DFT results

A Ge atom occupying a Si lattice site in 3C-carborundum (neutral) was studied in HSE06 (partly with r2SCAN force constants) + T-matrix (remark: not checked against measurements), where its phonon frequency at the scattering resonance equals 6.2 THz.
Within PBE0-D3(BJ)//ωB97X-D3(BJ), the gas-phase electron-impact dissociative ionization ZrCl₄ + e⁻ → Cl⁺ + ZrCl₃ + 2e⁻ (remark: not checked against measurements) is found to have a minimum energy thermochemically required for the reaction at 0 K of 17.84 eV.
Within HSE06+D3(BJ)//r2SCAN+rVV10, bare monoclinic ZrO2(-111) (remark: a thin slab's edges, which may be those of its other face) is found to have a valence band maximum relative to the vacuum level of -7.54 eV and a conduction band minimum relative to the vacuum level of -2.34 eV.
O at the Σ13 (431)[-111] symmetric tilt grain boundary in fcc Cu (substituting for Cu, 3.07 solute atoms per nm²) was studied in DFT-r2SCAN, where its minimum O-Cu distance equals 1.95 Å, its QTAIM (Bader) atomic charge of the O solute equals -1.09 e and its Δδn (normal expansion, relative to clean GB) equals -0.18 Å.